DFT results

We ran r2SCAN on monoclinic VWP₄(001) surface (space group Cm) (half a plane of P termination above P and W) and found that its vacuum work function is 5.00 eV.

When monoclinic Pr₂AlGe₆(110) surface (space group C2/m) (Ge termination above Pr) is calculated with r2SCAN, the vacuum work function is 3.70 eV.

We ran r2SCAN on cubic ScRh₂Al(100) surface (space group Fm-3m) (ScAl termination above 2 Rh) and found that its vacuum work function is 3.38 eV.

When hexagonal YGa₂(0001) surface (space group P6/mmm) (Y termination above 2 Ga) is calculated with r2SCAN, the vacuum work function is 3.62 eV.